Simulation summary

crystal; space group; theory; DOS_bulk(E_F) [states/(eV atom)]
PtSi; Pnma; PBEsol on rescaled r2SCAN geometries; 0.233